Computed values

- monoclinic SnGeSiN4 (space group P2_1/m, #11), -1% biaxial strain in the (001) plane: DFT (LDA) energy relative to the unstrained structure 2.483 meV/atom, average in-plane stress (tensile positive) -2.966 GPa
- rhombohedral Bi5Sb3 (space group R3m, #160), +1.6% uniaxial strain along [11-20]: PET-OMAD-S (machine-learned potential) energy relative to the unstrained structure 1.194 meV/atom, uniaxial tensile stress (negative in compression) 0.752 GPa
- TaNbVN3 (space group P-6), -1.5% biaxial strain in the (0001) plane: DFT-PBE energy relative to the unstrained structure 10.23 meV/atom, average in-plane stress (tensile positive) -9.829 GPa
- rhombohedral HfZr2Ti2N5 (space group R3m, #160), +1.5% biaxial strain in the (0001) plane: MACE-MPA-0 (machine-learned potential) energy relative to the unstrained structure 6.832 meV/atom, average in-plane stress (tensile positive) 6.508 GPa
- rhombohedral Sc4AlN5 (space group R-3m, #166), -2.4% uniaxial strain along [0001]: PET-MAD-S 1.6 (machine-learned potential) energy relative to the unstrained structure 8.413 meV/atom, uniaxial tensile stress (negative in compression) -10.55 GPa
- trigonal CaMg2Sb2 (space group P-3m1, #164), +1.5% biaxial strain in the (0001) plane, other dimensions held: DFT-PBEsol energy relative to the unstrained structure 4.166 meV/atom, average in-plane stress (tensile positive) 1.573 GPa
- delta3-MoN, -3% uniaxial strain along [0001]: PET-OMAD-S (machine-learned potential) energy relative to the unstrained structure 14.00 meV/atom, uniaxial tensile stress (negative in compression) -15.41 GPa
- orthorhombic PbSnTe2 (space group Pmma, #51), +1% biaxial strain in the (001) plane: PET-OMat-S (machine-learned potential) energy relative to the unstrained structure 1.102 meV/atom, average in-plane stress (tensile positive) 0.514 GPa
- Ba2ZrPbO6 (space group P4/mmm), +1% biaxial strain in the (110) plane, other dimensions held: DFT-PBE energy relative to the unstrained structure 2.725 meV/atom, average in-plane stress (tensile positive) 2.929 GPa
- R-Nb2O5 (space group C2/m, #12), +1.5% uniaxial strain along [010]: DFT-PBEsol energy relative to the unstrained structure 2.132 meV/atom, uniaxial tensile stress (negative in compression) 3.364 GPa
- CaMgPt6O8 (space group Pm-3), +3% biaxial strain in the (110) plane: DFT-PBE energy relative to the unstrained structure 11.26 meV/atom, average in-plane stress (tensile positive) 5.138 GPa
- y-Y2Si2O7, -1% uniaxial strain along [100]: PET-OMat-S (machine-learned potential) energy relative to the unstrained structure 0.455 meV/atom, uniaxial tensile stress (negative in compression) -1.082 GPa
- barium monoferrite (BaFe2S4), +2.4% biaxial strain in the (001) plane, other dimensions held: MACE-MPA-0 (machine-learned potential) energy relative to the unstrained structure 5.579 meV/atom, average in-plane stress (tensile positive) 1.658 GPa
- monoclinic In2Ga2PAs3 (space group Pm, #6), -3.6% biaxial strain in the (001) plane: DFT-PBEsol energy relative to the unstrained structure 26.77 meV/atom, average in-plane stress (tensile positive) -4.872 GPa
- tetragonal CdZn2S2Se (space group I-4m2, #119), +2% uniaxial strain along [100], other dimensions held: Stillinger-Weber (force field) energy relative to the unstrained structure 3.492 meV/atom, uniaxial tensile stress (negative in compression) 2.477 GPa
- tetragonal La4Ni3O8 (space group I4/mmm, #139), -1% biaxial strain in the (100) plane: DFT-PBE energy relative to the unstrained structure 2.400 meV/atom, average in-plane stress (tensile positive) -2.553 GPa
- cubic SrTiO3, +2.4% biaxial strain in the (110) plane, other dimensions held: DFT-PBEsol energy relative to the unstrained structure 17.03 meV/atom, average in-plane stress (tensile positive) 9.473 GPa
- In3Ga3Al2As8 (space group P3m1), +2.4% biaxial strain in the (0001) plane, other dimensions held: GFN1-xTB (tight binding) energy relative to the unstrained structure 10.96 meV/atom, average in-plane stress (tensile positive) 2.864 GPa
- rhombohedral Ca3WO6 (space group R-3, #148), -1% biaxial strain in the (0001) plane: DFT-PBEsol energy relative to the unstrained structure 1.811 meV/atom, average in-plane stress (tensile positive) -1.830 GPa
- Si5GeN8 (space group Cc), +2% biaxial strain in the (001) plane: CHGNet 0.3.0 (machine-learned potential) energy relative to the unstrained structure 8.550 meV/atom, average in-plane stress (tensile positive) 6.159 GPa
- triclinic YScNb2O8 (space group P1, #1), -1.5% uniaxial strain along [010]: MACE-MPA-0 (machine-learned potential) energy relative to the unstrained structure 1.584 meV/atom, uniaxial tensile stress (negative in compression) -2.803 GPa
- monoclinic TiNb2TaC4 (space group P2/m, #10), +3.6% uniaxial strain along [010], other dimensions held: PET-MAD-S 1.6 (machine-learned potential) energy relative to the unstrained structure 18.32 meV/atom, uniaxial tensile stress (negative in compression) 14.85 GPa
- rhombohedral Rb2SBr3I3 (space group R3m, #160), +1.5% shear strain between [0001] and [1-100]: PET-OMat-S+D3(BJ) (machine-learned potential) energy relative to the unstrained structure 0.153 meV/atom, shear stress 0.091 GPa
- orthorhombic Pt3NiCu8 (space group Pmmm, #47), -0.75% uniaxial strain along [100]: EAM (force field) energy relative to the unstrained structure 0.158 meV/atom, uniaxial tensile stress (negative in compression) -0.574 GPa
- rock-salt ZrN (space group Fm-3m), +1.5% biaxial strain in the (001) plane: PET-MAD-S 1.6 (machine-learned potential) energy relative to the unstrained structure 8.616 meV/atom, average in-plane stress (tensile positive) 7.263 GPa
- rock-salt CsF (space group Fm-3m), +3% biaxial strain in the (001) plane, other dimensions held: MACE-MPA-0 (machine-learned potential) energy relative to the unstrained structure 7.435 meV/atom, average in-plane stress (tensile positive) 1.279 GPa
- Fe4Co3Ni (space group P4/mmm), +0.5% uniaxial strain along [110]: EAM (force field) energy relative to the unstrained structure 0.054 meV/atom, uniaxial tensile stress (negative in compression) 0.302 GPa
- stishovite (SiO2) (space group P4_2/mnm, #136), +3.6% shear strain between [100] and [001]: non-SCC DFTB (tight binding) energy relative to the unstrained structure 8.517 meV/atom, shear stress 10.12 GPa
- rhombohedral Ga7Te10 (space group R32, #155), -2.4% uniaxial strain along [1-100]: DFT-PBEsol energy relative to the unstrained structure 2.181 meV/atom, uniaxial tensile stress (negative in compression) -0.885 GPa
- B2 WMo (space group Pm-3m), -4.5% uniaxial strain along [111], other dimensions held: PET-OMAD-S (machine-learned potential) energy relative to the unstrained structure 46.17 meV/atom, uniaxial tensile stress (negative in compression) -22.87 GPa
- rhombohedral CdInAlO4 (space group R3m, #160), +2% uniaxial strain along [0001], other dimensions held: DFT-PBE energy relative to the unstrained structure 3.815 meV/atom, uniaxial tensile stress (negative in compression) 5.068 GPa
- monoclinic GeSi3 (space group P2/m, #10), -0.5% uniaxial strain along [100]: GFN1-xTB (tight binding) energy relative to the unstrained structure 0.261 meV/atom, uniaxial tensile stress (negative in compression) -0.734 GPa